Calculated properties

formula	symmetry	system	method	result
CaN$_4$Sr$_2$W	No. 31	neutral Vac$_{N}$ (site 1 of 3), supercell size: 32 atoms, reference: pure elements	GGA-PBEsol	formation energy 3.21 eV
Ge$_2$La$_6$Se$_3$Si	No. 12	neutral Si$_{Ge}$, 36-atom supercell	HSE06	calculated gap between filled and empty levels 0.000 eV